{"compound": "ruthenium aluminide", "space_group": "#221", "system": "P on Al's site near Al on Ru's site", "method": "RPBE", "remark": "not checked against measurements; may not be converged with the cell's size", "formation energy relative to that of P on Ru's site [eV]": -1.18}